- Pd3AgTe (P21/m), (010) surface, 7.1 Å film: DFT (PBEsol) surface energy σ 1.01 J/m^2